Computed values

DFT (r2SCAN) gives tetragonal Fe4Co5 (space group I4/mmm) a net moment of 2.30 μB per atom.

r²SCAN+rVV10 predicts that BaAg5 (10-10) grown on W2C (101) has a work of separation of 2.74 J/m², a shortest distance across of 2.33 Å and a contact potential of 0.00560 eV.